Q: What does BEEF-vdW give for nickel at the cobalt position (Ni_Co) in MnCoGa2 (P4/mmm) (1-in-8 replacement) (remark: doubtful: it includes the strain energy of another functional's geometry)?
A: The energy of substitution is -0.28 eV.

Q: What does HSE06 give for the (11-20) BaScIrO6 surface (P312) (film 5.3 angstroms in thickness)?
A: The computed bandgap energy is 2.14 eV.

Q: What does r2SCAN+SOC give for the (001) TaIr surface (Pmma) (film 9.6 angstroms in thickness)?
A: The DOS within ~0.4 eV of EF is 0.798 states/eV per atom.

Task: estimate the r2SCAN result for VPO5 (P4/nmm).
Answer: elastic modulus C44 25.95 GPa, Poisson's ratio from the Hill-averaged bulk and shear moduli 0.239, speed of sound (longitudinal, polycrystalline) 6.180 km s⁻¹, transverse elastic wave velocity in the polycrystal 3.619 km s⁻¹ and ΘD (elastic) 529.3 K

Q: What does HSE06 give for ThTlAuS3 (Cmcm)?
A: The computed bandgap energy is 2.30 eV.

Q: What does PBEsol give for cobalt at the zirconium position (Co_Zr) in cubic ZrC (1-in-16 replacement)?
A: The DOS within ~0.4 eV of EF is 0.288 states/eV per atom.

Q: What does PBEsol give for MnCoPtGa (F-43m)?
A: The net magnetic moment μ is 1.25 μB/atom.

Task: estimate the r2SCAN result for selenium at the arsenic position (Se_As) in CdSnAs2 (P-4m2) (1-in-16 replacement).
Answer: length of lattice vector a 4.307 Å, lattice parameter c 6.169 Å, ⟨d⟩ from the doped site to its 4 NNs 2.745 Å and change in average atomic volume 0.837 %